First-principles data

Crystal	Space group	Case	Functional	Result	observed
cubic gallium monophosphide	-	sheared by +1.5% between the [110] and [001] axes	PBEsol+D3(BJ)	reciprocal of the direction-averaged inverse hole effective mass 0.223 m_e; strain energy per atom 0.928 meV atom⁻¹; shearing stress (τ) 0.979 GPa	unstrained GaP (sphalerite, F-43m): hole mass = 0.67 m_e
rhombohedral ordered LiTa0.5Nb0.5O3	R3	uniaxially strained by +1.2% along [0001]	LDA	reciprocal of the direction-averaged inverse hole effective mass 2.551 m_e; strain energy per atom 1.014 meV atom⁻¹; σ_uniaxial (tensile > 0) 2.662 GPa	-